First-principles data

| formula | space group | system | functional | magnetic-ion PDOS normalized to the total DOS at the poorer DMFT gap edge (0 when the gap is absent or determined by a wide band) [%] |
|---|---|---|---|---|
| Ni₉Co₃Na₂As₇ | P6̄ | double counting: fixed, kelvin: 600 | PBEsol+DMFT at 600 K with a fixed double counting | 0.0 |